DFT results

Compound	System	Theory	Remark	Adsorption energy of the intact molecule, negative when bound [eV]
clean Cu(111) surface	H2O adsorbed on a full inhibitor layer of octylphosphonic acid (bound by OctPO3H2 → PC8H18O3* + ½ H2; 5.4 per nm²), 1.48 nm² cell	optB88-vdW//r2SCAN+rVV10	r2SCAN+rVV10 missed its lab check on layers' densities and losses; includes a rearrangement of the surface	-0.11
bare W(110)	triethylaluminium adsorbed on a full inhibitor layer of butanethiol (bound by BuSH → C4H9S* + ½ H2; 6.1 per nm²), 1.48 nm² cell	optB88-vdW//r2SCAN+rVV10	not checked against measurements	-0.68
amorphous HfO2 with 6.7 OH per nm²	H2O adsorbed on a full inhibitor layer of iodoethane (bound by EtI → C2H5* + I*; 1.7 per nm²), 1.19 nm² cell	HSE06-D3(BJ)//r2SCAN+rVV10	r2SCAN+rVV10 missed its lab check on layers' densities and losses; one patch of a glass that a learned potential made	-0.70
NH2-covered SiO2(101) in the α-cristobalite phase with an areal density of 4.9 NH2/nm²	bis(cyclopentadienyl)ruthenium adsorbed, 1.63 nm² cell	optB88-vdW//r2SCAN+rVV10	not checked against measurements; the slab has a lower form; the surface is metastable, as it has a lower form	-0.92
bare TiN(100) slab	bis(ethylcyclopentadienyl)ruthenium adsorbed on a full inhibitor layer of 1,2-ethanedithiol (bound by ethanedithiol → C2H5S2* + ½ H2; 3.4 per nm²), less one molecule per cell,, 1.78 nm² cell	rev-vdW-DF2//r2SCAN+rVV10	not checked against measurements; the reference layer relaxed to a lower form	-1.04
bare Mo(110)	dicarbonyl(cyclopentadienyl)cobalt adsorbed, 1.12 nm² cell	RPBE//r2SCAN+rVV10	not checked against measurements; a structure isn't fully relaxed; the adsorbed molecule has a nearly broken bond	-1.86
clean Ru(0001) surface	RuO4 adsorbed on a full inhibitor layer of benzenethiol (bound by PhSH → C6H5S* + ½ H2; 1.9 per nm²), less one molecule per cell,, 1.57 nm² cell	r2SCAN+rVV10	not checked against measurements	-4.61
non-crystalline Al2O3 with 7.2 surface OH groups per square nanometer	trimethylindium adsorbed on a full inhibitor layer of (dimethylamino)trimethylsilane (bound by SiMe3(NMe2) + H* → SiC3H9* + C2H7N; 2.7 per nm²), 1.11 nm² cell	ωB97M-V//r2SCAN+rVV10	not checked against measurements; one patch of a glass that a learned potential made; the slab has a lower form	-0.71
bare Ir(111)	tetrakis(dimethylamido)hafnium adsorbed on a full inhibitor layer of aniline (bound by aniline → aniline*; 1.3 per nm²), less one molecule per cell,, 1.59 nm² cell	optB88-vdW//r2SCAN+rVV10	not checked against measurements	-2.50